First-principles data

Ba2BiI (space group R-3m) | SevenNet-l3i5 (machine-learned potential) (remark: doubtful: it relaxed to a cell whose proportions differ from the given one's by over 8%) | cell volume per atom 47 A^3/atom
ScZn2SbO6 (space group R3), neutral Sb vacancy (V_{Sb}), supercell size: 40 atoms | BLYP | total magnetization of the cell 5.001 Bohr magnetons | maximum site-projected spin moment 0.585 Bohr magnetons
rutile-type RuO2, Rh atom occupying a Ru lattice site (Rh_{Ru}), 1 out of 8 | PBEsol | lattice constant a 4.468 Å | cell length c 3.090 Å | avg. dopant–NN distance (6 neighbors) 1.990 Å | change in average atomic volume 0.010 %
ScSe(11-20) surface (space group P-6m2), 9.0 Å thick layer | rMS-RPBEl | workfunction 3.0 eV
YPdGe2 (space group P21/m), (110) surface, 8.6 Å film | HSE06 | computed energy band gap 0.0 eV
Cu2InAlS4 (space group I-42m) | PET-MAD-S 1.6 (machine-learned potential) | C44 38.91 GPa | isotropic Poisson ratio (VRH) 0.337 | longitudinal wave speed cL in a polycrystal 5.210 km s⁻¹ | transverse elastic wave velocity in the polycrystal 2.584 km s⁻¹ | θD from the mean sound velocity 319.8 K
Ti4CoCu3 (space group P4mm), Mg atom occupying a Ti lattice site (Mg_{Ti}) (site 1 of 3), 1 out of 16 | r²SCAN+rVV10 | DOS within ~0.4 eV of EF 0.719 states/eV per atom | spin polarization around the Fermi energy -17.62 % | total magnetization of the cell 7.001 Bohr magnetons | maximum site-projected spin moment 1.658 Bohr magnetons
Sr2Au (space group Pnnm), (001) surface, 9.0 Å film | BLYP (remark: doubtful: it includes the strain energy of another functional's geometry) | surface formation energy 0.4 J/m^2